Cu4MgPb (P-6m2), at 10 GPa by GGA-PBE => DOS within ~0.2 eV of E_F 0.187 states/eV per atom
Heusler MnNi2Sb (Fm-3m) by GGA-PBEsol => DOS within ~0.2 eV of E_F 0.545 states/eV per atom, average electron speed at the Fermi level 4.568 10⁵ m/s, spin polarization near E_F -9.41 %, elastic constant C11 161.1 GPa, elastic constant C12 161.9 GPa, elastic constant C44 83.36 GPa
NbBiLi2O6 (P4/m) by rVV10 => DOS within ~0.2 eV of E_F 0.021 states/eV per atom
NiCoFeHf (P4mm) by GGA-PBEsol => DOS within ~0.2 eV of E_F 0.960 states/eV per atom, average electron speed at the Fermi level 2.229 10⁵ m/s, spin polarization near E_F -65.27 %, highest spin magnetic moment among all atomic sites 2.557 μB, direction-averaged ω_p 3.998 eV, ħω_p,ab 4.133 eV
GaCoW2 (Fm-3m) by WC => DOS within ~0.2 eV of E_F 0.934 states/eV per atom, average electron speed at the Fermi level 3.402 10⁵ m/s, spin polarization near E_F -47.92 %, highest spin magnetic moment among all atomic sites 1.097 μB
SnSi2CGe2 (Imm2), +0.8% uniaxial deformation along [010] by DFT-LDA => DOS within ~0.2 eV of E_F 0.021 states/eV per atom, strain energy per atom 0.608 meV per atom, stress along the uniaxial loading direction (positive for tension) 1.364 GPa
Ta3NbC4 (Cmmm), -1% uniaxial strain along [010] by revTPSS => DOS within ~0.2 eV of E_F 0.329 states/eV per atom
Ge2SbGaTe5 (P3m1), (0001) in-plane biaxial strain of -1.6% by DFT-LDA => DOS within ~0.2 eV of E_F 0.329 states/eV per atom, strain energy per atom 3.562 meV per atom, avg. in-plane stress (+ = tension) -1.313 GPa
FeCuOTe (P4/nmm) by rev-vdW-DF2 => DOS within ~0.2 eV of E_F 0.901 states/eV per atom, spin polarization near E_F -59.48 %, highest spin magnetic moment among all atomic sites 3.076 μB
ordered ReSe1.5Te0.5 (P3m1), 4 GPa by GGA-PBE => DOS within ~0.2 eV of E_F 0.803 states/eV per atom
SiIn (Fm-3m) by DFT-LDA => DOS within ~0.2 eV of E_F 0.470 states/eV per atom, average electron speed at the Fermi level 12.59 10⁵ m/s, total energy with respect to the I-4m2 structure 14.45 meV per atom
Al2MgCGe (P3m1), 3 GPa by TPSS => DOS within ~0.2 eV of E_F 0.190 states/eV per atom